a-InGaZnO (In:Ga:Zn = 1:1:2), O atom (bonded to 1 In, 1 Ga and 2 Zn; 3.55 Å from the defect) at interstitial H (charge -1; as a hydroxyl; nearest metals Zn at 2.3 Å, Zn at 2.5 Å, Zn at 2.6 Å, In at 2.9 Å and Zn at 2.9 Å) by r²SCAN (remark: not checked against measurements; a learned potential made the glass; it may ionize in a larger cell; metals trap two of the electrons, and in HSE06 such forms are almost never as stable as charge +1; includes a lasting rearrangement of the glass; without the cell's charged background, about 0.2 eV higher per unit of positive charge; with the core hole its sign may differ) => O 1s BE shift (initial state only) vs. mean O BE of the defect-free film -0.37 eV, initial-state O 1s core-level shift (CLS) from the same atom's binding energy in the pristine structure -0.10 eV
amorphous InGaZnO4 of low density (5.24 g/cm³), O atom (bonded to 1 In and 2 Ga; 3.73 Å from the defect) at interstitial H (charge +1; as a hydroxyl; nearest metals Ga at 2.4 Å, Zn at 2.4 Å, In at 3.1 Å, Ga at 3.3 Å and Ga at 3.3 Å) by r²SCAN (remark: not checked against measurements; a learned potential made the glass; without the cell's charged background, about 0.2 eV higher per unit of positive charge; with the core hole its sign may differ) => O 1s BE shift (initial state only) vs. mean O BE of the defect-free film 0.38 eV, initial-state O 1s core-level shift (CLS) from the same atom's binding energy in the pristine structure 0.10 eV
wurtzite AlN co-doped with Zn (25% of cation sites) and V (12.5% of cation sites), stress-free, one quasi-random Al30Zn12V6N48 cell by HSE (remark: the same calculation in r2SCAN+rVV10 missed its lab check) => in-plane optical dielectric constant (perpendicular to c) 5.26, high-frequency dielectric constant parallel to the c axis 5.69
cyclo[CH(SiH₂)CHCHCHCH](ads) → C5H5(ads) + SiH₂(ads) over Si-terminated CoSi₂ (111) by harmonic transition-state theory on RPBE//rev-vdW-DF2 => log10 of the rate constant of the forward reaction in s⁻¹ at 200 °C 9.4, log10 of the rate constant of the forward reaction in s⁻¹ at 300 °C 10.0, log10 of the rate constant of the forward reaction in s⁻¹ at 400 °C 10.5, log10(k_rev/s⁻¹) at 300 °C, per site at unit coverages 7.9
the gas-phase reaction Al(C2H5)2Br → AlH(C2H5)Br + C2H4 by optB88-vdW//PBE0-D3(BJ) (remark: the same calculation in ωB97M-V missed its lab check on main-group barriers) => enthalpy of activation at 298 K for a single step 116.6 kJ mol⁻¹
gas-phase dissociative ionization e⁻ + SnH(OMe)2 → SnH(OMe) + OCH3⁺ (rearranged) + 2 e⁻ by PBE0-D3(BJ)//ωB97X-D3(BJ) (remark: not checked against measurements) => reaction threshold energy from thermochemistry at 0 K 9.04 eV
the reaction Ru(CH3)Cp(CO)2(g) + chd(g) → Ru(s) + C6H6(g) + CpH(g) + 2 CO(g) + CH4(g), chd: 1,3-cyclohexadiene by ωB97M(2) with measured sublimation enthalpies (remark: the same calculation in ωB97M-V missed its lab check) => reaction enthalpy ΔH at T = 298 K 0.51 eV
surface step SiI* + H* → HI* + Si* over Si-terminated Mo₃Si(110) by rev-vdW-DF2 (remark: not checked against measurements) => ΔE of reaction with adsorbates at infinite separation 0.57 eV
ruthenium adatom on the Al termination of CsCl-type RuAl(210), ideal cut, lowest-energy termination by RPBE (remark: the same calculation in r2SCAN missed its lab check on pure metals' adatoms; its lowest form is Ru on Al's site plus Al adatom; uses lower magnetic states in which it wasn't relaxed) => diffusion barrier E_m along [001] 0.77 eV, diffusion activation energy Q = E_f + E_m along [001], stoichiometric crystal at 300 °C 2.01 eV, migration barrier along [001] relative to the lowest metastable state on the path 0.77 eV
hydroxylated α-Al₂O₃(0001) (15.3 bridging OH per nm²) with adsorbed HfCl₄, coverage 0.73 per nm², intact by RPBE-D3//r2SCAN+rVV10 (remark: not checked against measurements) => adsorption energy E_ads (negative = exothermic) -2.19 eV
an isolated pair of neutral S and Sb atoms, lowest electronic state found, relative to the separate atoms by scalar-relativistic MP2 (remark: not checked against measurements) => pair potential V(r) at r = 0.4 Å 2771.4 eV, pair potential V(r) at r = 0.45 Å 2008.7 eV, pair potential V(r) at r = 0.5 Å 1499.2 eV, pair potential V(r) at r = 0.6 Å 890.4 eV, pair potential V(r) at r = 0.7 Å 533.6 eV, pair potential V(r) at r = 0.8 Å 324.3 eV
bare Al(111) slab, In atom (in C2H6In; bonded to 2 C, and to 2 Al of the surface) of reacted InMe3 (split into C2H6In (on Al) and CH3 (on Al)), coverage 0.91 per nm² by r2SCAN ΔSCF on r2SCAN+rVV10 geometries (remark: its lab check passed, but had no case like this; its calibration, in a metal, may not carry over; other products may be lower) => BE(In 3d5/2) relative to the Fermi edge with single-line experimental calibration 443.79 eV
initially clean Ag(100) after adsorption of 9.0 Br atoms per nm², reaction HBr(g) → Br(surface) + 1/2 H2(g), 1.33 nm² cell by rev-vdW-DF2//r2SCAN+rVV10 (remark: r2SCAN+rVV10 missed its lab check; a rebuilt layer, which a real surface needn't reach) => mean energy of reaction for building up this coverage from zero -0.87 eV
W adatom on a free-standing 1T-HfS₂ monolayer with a nearest-neighbour S divacancy across the layer, one vacancy in the top and one in the bottom face, at the transition state for passing through by r2SCAN+rVV10 (remark: the spin state depends on the k-mesh) => local magnetic moment on the W atom from Hirshfeld partitioning 0.68 μ_B, N↑ − N↓ 0 μ_B
elemental silicon-I, molybdenum interstitial, in its lowest form at each charge by HSE => formation energy relative to the unstrained crystal at -1.5% hydrostatic volume strain, defect charge 0 27 meV, formation energy relative to the unstrained crystal at +1.5% hydrostatic volume strain, defect charge 0 -24 meV, strain-induced change in formation energy of the defect in charge state 0, most favourable orientation, (001) biaxial strain of -2% 52 meV, strain-induced change in formation energy of the defect in charge state 0, most favourable orientation, (001) biaxial strain of +2% -33 meV, strain-induced shift in formation energy for the lowest-energy defect orientation, uniaxial stress along [110], -1% strain, q = 0 9 meV, strain-induced shift in formation energy for the lowest-energy defect orientation, uniaxial stress along [110], +1% strain, q = 0 -11 meV
zinc-blende InP (space group F-43m), Pb on In's site, charge +1, no free-carrier scattering, 1e20 defects/cm³ by r2SCAN + T-matrix and Boltzmann transport (remark: this method missed its lab check on dopants that give free carriers; the defect's scattering is probably a little low) => κ_L reduction at 300 K 56 %, Δ(1/κ) at 300 K 20 m K/kW
freestanding (110)-oriented tetragonal Hf₀.₅Zr₀.₅O₂ (P42/nmc) thin film with a thickness of 6 cation layers, indexed on a 3.6 × 3.6 × 5.2 Å cell, Hf and Zr in alternate planes, with 3 H2O taken up on each face per 26 Å² cell by PBEsol on r2SCAN+rVV10 geometries (remark: the same calculation in r2SCAN+rVV10 missed its lab check) => E_surf (mean of both faces, relative to the crystal and free H2O at 0 K) -0.7 J m-2, binding energy per adsorbed H₂O relative to the pristine film (negative for favorable binding) -1.374 eV
Al₂O₃ on (110)-oriented In₀.₅Ga₀.₅As, Ga atom (bonded to 1 H at 1.59 Å and 3 As at 2.43 to 2.50 Å; 1.2 Å into the In0.5Ga0.5As from the interface) in a stack by r2SCAN ΔSCF on HSE06 geometries (remark: atoms' shifts narrowly missed their lab check; one small model of the interface; the alloy is an ordered stand-in) => E_B − ⟨E_B⟩ for Ga 2p (average taken inside the In₀.₅Ga₀.₅As) -0.45 eV
AlH(CH₃)Cl(ads) → Al(CH₃)Cl(ads) + H(ads) on IrAl(110) with mixed Al/Ir termination by RPBE//rev-vdW-DF2 (remark: no saddle was found on the path) => top of the proposed energy profile, with the gas-phase reactant as the zero of energy -2.10 eV
wurtzite gallium mononitride (space group P6₃mc), cobalt replacing gallium, charge -1, 3 unpaired electrons, no free-carrier scattering, 1e20 defects/cm³, averaged over directions by r2SCAN + T-matrix and Boltzmann transport (remark: this method missed its lab check on dopants that give free carriers; the defect's scattering is probably a little low; leaves out scattering by the defect's spin or reorientation) => lattice thermal conductivity at 300 K with defect scattering from force-constant changes only 176 W/(m·K)
moly disilicide (space group I4/mmm), free-standing (110) nanofilm (thickness 1.81 nm), 8 atomic layers, with 5.6 H atoms/nm² adsorbed in an ordered layer on the top face by PBEsol on rescaled r2SCAN geometries (remark: this method missed its lab check on elements' work functions) => (Φ_top + Φ_bottom)/2 4.87 eV
bcc molybdenum, vacancy-assisted diffusion of substitutional gallium on molybdenum sites, path: the lowest for long-range travel by r²SCAN (remark: the same calculation in PBEsol missed its lab check) => ΔP_min, lowest principal value of the transition-state elastic dipole tensor less the orientational average of the ground-state one (P > 0 for expansion) -4.3 eV, second-largest eigenvalue of the migration dipole tensor P_sad − ⟨P_gs⟩, ground state averaged over its orientations, positive sign for dilation 0.8 eV, largest principal value of the saddle-point elastic dipole tensor relative to the orientationally averaged ground-state dipole tensor (positive for lattice expansion) 3.0 eV
the aqueous cleavage of the Si-Ge bond of SiH2(OH)-GeH3 (a cluster model of SiGe) by HF, 3 further explicit waters, etchant at 1 mol/L, associative path by B3LYP-D4/C-PCM (remark: this method missed its lab check; ωB97M-V's barriers for Ge and SiGe are far above those from measured etch rates) => G(top) − G(bottom) at 25 °C for the two points that set the ωB97M-V barrier 74.3 kJ mol⁻¹
a-InGaZnO (In:Ga:Zn = 3:1:2), O atom (neighbours Zn at 2.02 Å (which has 5 O), Zn at 2.06 Å (5 O), In at 2.11 Å (4 O), In at 2.16 Å (6 O); 2.62 Å from the defect) at interstitial H (charge 0; as H on metal; nearest metals Zn at 1.9 Å, In at 2.0 Å, Ga at 2.6 Å, In at 2.9 Å and Zn at 3.0 Å) by LAK on r2SCAN geometries (remark: a learned potential made the glass; the structure isn't a minimum in HSE06; this form is never the stable one in HSE06) => ¹⁷O isotropic hfcc -22.4 MHz, principal ¹⁷O HFCC (smallest in magnitude) -1.6 MHz, oxygen-17 principal hyperfine parameter A of intermediate magnitude -2.1 MHz, ¹⁷O hyperfine tensor eigenvalue of greatest magnitude -63.3 MHz